First-principles data

[mBJ] BeZnS2 (I-42d, No. 122): calculated bandgap = 4.38 eV
[mBEEF] CaLaRh2 (Fm-3m, No. 225): calculated bandgap = 0.00 eV
[PBEsol] HfNi2Si2 (I4/mmm, No. 139), -2% uniaxial strain parallel to [001]: calculated bandgap = 0.00 eV
[HSE06] TiAu4Al3 (P4/mmm): calculated bandgap = 0.00 eV
[HISS+SOC] Cu3In (P6_3/mmc, No. 194): calculated bandgap = 0.00 eV
[HSE06] Cu2Zn3 (R-3m, No. 166): calculated bandgap = 0.00 eV
[TASK] CaPdF6 (Fm-3m, No. 225), +3% (111) biaxial strain, out-of-plane dimension fixed: calculated bandgap = 2.54 eV
[DD-PBE0] K4Br2IClF4 (Amm2, No. 38): calculated bandgap = 4.98 eV